First-principles data

We ran transition-state theory on rev-vdW-DF2//r2SCAN+rVV10 on the reaction Si(nPr)(OMe)3 → Si(nPr)(OMe)2* + OMe* (Si(nPr)(OMe)3 = trimethoxy(propyl)silane) on amorphous WO₃ surface bearing 4.1 OH groups per square nanometer, a model of the native oxide on W metal (1.46 nm² surface unit cell, gas-phase pressure of 10 Pa) (remark: this method missed its lab check on sticking probabilities; a higher saddle may lie on the way; an unconfirmed saddle; from a constrained structure, not a true saddle; one patch of a glass that a learned potential made; the product can fall back, so it assumes a further step that takes 1 s; with estimated vibrations) and found that its lg(r_net / s⁻¹) per site, competing pathways excluded, T = 150 °C is -5.6, its lg(r_net / s⁻¹) per site, competing pathways excluded, T = 250 °C is -8.0, its lg(r_net / s⁻¹) per site, competing pathways excluded, T = 350 °C is -9.7 and its lg(r_net / s⁻¹) per site, competing pathways excluded, T = 450 °C is -10.9.

We ran transition-state theory on HSE06-D3(BJ)//r2SCAN+rVV10 on the reaction [C4H12NSi]* + Ru(cymene)(chd) → [C4H12NSi]Ru(cymene)* + chd (Ru(cymene)(chd) = (1,3-cyclohexadiene)(p-cymene)ruthenium) at a full inhibitor layer of bis(dimethylamino)dimethylsilane (bound by SiMe2(NMe2)2 + H* → SiC4H12N* + C2H7N; 2.1 per nm²) on amorphous SiO2 with 4.1 OH per nm² (1.45 nm² cell, gas at 10 Pa) (remark: not checked against measurements; no saddle was found; one patch of a glass that a learned potential made; the products lie above the transition state; the slab has a lower form; with estimated vibrations) and found that its decadic logarithm of the reaction probability per incident molecule at 250 °C is -26.6.

When bis(ethylcyclopentadienyl)ruthenium adsorbed on a full inhibitor layer of butanethiol (bound by BuSH → C4H9S* + ½ H2; 5.9 per nm²) on bare Cu(100) (1.01 nm² cell) is calculated with transition-state theory on optB88-vdW//r2SCAN+rVV10 (remark: not checked against measurements; crowded by its periodic images; with estimated vibrations), the Arrhenius parameter E_a of molecular desorption at 250 °C is 0.84 eV, the log10 of the molecular desorption rate constant in s⁻¹ at 150 °C is 8.3, the log10 of the molecular desorption rate constant in s⁻¹ at 250 °C is 10.2 and the log10 of the molecular desorption rate constant in s⁻¹ at 350 °C is 11.5.

When the reaction Rh(acac)3 → C15H20O6Rh* + H* (by C-H scission; Rh(acac)3 = tris(acetylacetonato)rhodium) at a full inhibitor layer of aniline (bound by aniline → C6H6N* + ½ H2; 1.9 per nm²), less one molecule per cell, on clean (0001) facet of Ru (1.57 nm² surface unit cell) is calculated with rev-vdW-DF2//r2SCAN+rVV10 (remark: not checked against measurements), the transition-state level, with the zero of energy at the separated reactants is -0.99 eV, the E_a from the adsorbed state is 0.27 eV, the ΔE‡ shift of the TS level by the inhibitor (inhibited − uninhibited, best site on each) is 1.66 eV and the final-state energy with products adsorbed, relative to reactants at infinite separation is -1.51 eV.

When H2 adsorbed on β-Si3N4(0001) with 6.0 OH and 6.0 NH per nm², carrying the product of O-H* + Ru(PhEt)(Et-chd) → O-Ru(PhEt)(Et-chd·H)* (1.50 nm² surface unit cell) is calculated with transition-state theory on r2SCAN+rVV10 (remark: not checked against measurements; the slab has a lower form), the log10 of the pre-exponential factor for molecular desorption in s⁻¹ at 250 °C is 12.8, the log10 of the molecular desorption rate constant in s⁻¹ at 150 °C is 12.9, the log10 of the molecular desorption rate constant in s⁻¹ at 250 °C is 12.9, the log10 of the molecular desorption rate constant in s⁻¹ at 350 °C is 12.9 and the log10 of the molecular desorption rate constant in s⁻¹ at 450 °C is 12.8.

We ran r2SCAN+rVV10 on the reaction [C4H9S]* + Mo(CO)6 → [C4H9S]Mo(CO)5* + CO at a full inhibitor layer of butanethiol (bound by BuSH → C4H9S* + ½ H2; 5.6 per nm²) on clean (100) surface of TiN (1.78 nm² surface unit cell) (remark: not checked against measurements; from a constrained structure, not a true saddle; the reference layer relaxed to a lower form) and found that its transition-state level, with the zero of energy at the separated reactants is 4.73 eV.

We ran transition-state theory on optB88-vdW//r2SCAN+rVV10 on H2 adsorbed on model native oxide of copper, Cu₂O(100) with 5.6 bridging OH per nm², holding the surface product of O-H* + MoOCl₄ → O-MoOCl₃* + HCl (1.43 nm² surface unit cell) (remark: not checked against measurements; the precursor's own reaction is doubtful) and found that its Arrhenius parameter E_a of molecular desorption at 250 °C is 0.03 eV, its log10 of the molecular desorption rate constant in s⁻¹ at 150 °C is 12.0, its log10 of the molecular desorption rate constant in s⁻¹ at 250 °C is 12.0, its log10 of the molecular desorption rate constant in s⁻¹ at 350 °C is 12.1 and its log10 of the molecular desorption rate constant in s⁻¹ at 450 °C is 12.1.

We ran r2SCAN+rVV10 on the reaction RuCp2 → Ru(C5H5)* + C5H5* (RuCp2 = bis(cyclopentadienyl)ruthenium) on (0001) facet of wurtzite-type ZnO bearing 5.6 bridging hydroxyl (OH) groups per square nanometer (1.08 nm² surface unit cell) (remark: this method missed its lab check on barriers; from a constrained structure, not a true saddle; the polar slab has an unscreened field) and found that its E_a from the adsorbed state is 1.52 eV and its transition-state level, with the zero of energy at the separated reactants is 0.71 eV.

When the reaction Ru(tmm)(CO)3 → C7H5O3Ru* + H* (by C-H scission; Ru(tmm)(CO)3 = tricarbonyl(trimethylenemethane)ruthenium) at a full inhibitor layer of acetic acid (bound by AcOH → C2H3O2* + ½ H2; 7.2 per nm²), less one molecule per cell, on clean (111) facet of Pt (1.67 nm² surface unit cell) is calculated with rev-vdW-DF2//r2SCAN+rVV10 (remark: not checked against measurements; the top may be a constrained point on the way into the layer), the transition-state level, with the zero of energy at the separated reactants is 2.11 eV and the ΔE‡ shift of the TS level by the inhibitor (inhibited − uninhibited, best site on each) is 4.44 eV.

We ran transition-state theory on HSE06-D3(BJ)//r2SCAN+rVV10 on H2O adsorbed on a full inhibitor layer of 1-octanethiol (bound by OctSH + OH* → C8H17S* + H2O; 4.2 per nm²) on amorphous HfO₂ with 6.7×10¹⁴ OH/cm² (1.19 nm² surface unit cell, gas-phase pressure of 10 Pa) (remark: r2SCAN+rVV10 missed its lab check on layers' densities and losses; one patch of a glass that a learned potential made) and found that its log₁₀ of the equilibrium fractional surface coverage of the undissociated molecule at 250 °C, reactions excluded is -3.2.

When the reaction O-H* + HfCl4 → O-HfCl3* + HCl at a full inhibitor layer of (dimethylamino)trimethylsilane (bound by SiMe3(NMe2) + H* → SiC3H9* + C2H7N; 2.8 per nm²) on native cobalt oxide, modelled as wurtzite CoO(0001) with 5.7 bridging OH/nm² (1.40 nm² surface unit cell) is calculated with HSE06-D3(BJ)//r2SCAN+rVV10 (remark: not checked against measurements; from a constrained structure, not a true saddle; the inhibitors move aside, over an unknown barrier; the top may be a constrained point on the way into the layer), the transition-state level, with the zero of energy at the separated reactants is 1.02 eV and the ΔE‡ shift of the TS level by the inhibitor (inhibited − uninhibited, best site on each) is 3.73 eV.

When the reaction HfCp(NMe2)3 → C11H22HfN3* + H* (by C-H scission; HfCp(NMe2)3 = (cyclopentadienyl)tris(dimethylamido)hafnium) at a full inhibitor layer of benzenethiol (bound by PhSH → C6H5S* + ½ H2; 2.0 per nm²), less one molecule per cell, on clean (110) facet of W (1.48 nm² surface unit cell) is calculated with r2SCAN+rVV10 (remark: not checked against measurements), the transition-state level, with the zero of energy at the separated reactants is -1.73 eV, the E_a from the adsorbed state is 0.67 eV, the ΔE‡ shift of the TS level by the inhibitor (inhibited − uninhibited, best site on each) is 1.49 eV and the final-state energy with products adsorbed, relative to reactants at infinite separation is -3.10 eV.